Computed values

With MACE-MPA-0 (machine-learned potential), we obtain for BaAlGaO4 (space group Cc, monoclinic) a GH of 37.45 GPa, a Young's modulus (Voigt–Reuss–Hill average) of 96.59 GPa, a maximum zone-centre phonon frequency ω_max of the modelled cell of 844.7 1/cm, a ΔH_mix relative to BaAl2O4 (Ama2) and BaGa2O4 (Ama2) of 1.411 meV/atom, a polycrystalline Poisson's ratio ν (Hill average) of 0.290 and a longitudinal wave velocity of the polycrystalline aggregate of 5.352 km/s.
Calculations on WOI4 (space group I4/m, tetragonal) with vdW-DF-cx yield a GH of 22.72 GPa, a Young's modulus (Voigt–Reuss–Hill average) of 57.10 GPa and a polycrystalline Poisson's ratio ν (Hill average) of 0.257.